Computed values

N substituting for O at the (101) twin boundary in monoclinic HfO2, charge -1e, solute coverage 1/0.82 nm⁻² by DD-PBE0 (remark: not checked against measurements; no finite-size charge correction) -> segregation energy from a substitutional site in bulk HfO2 (negative if bound) (most stable site) -0.19 eV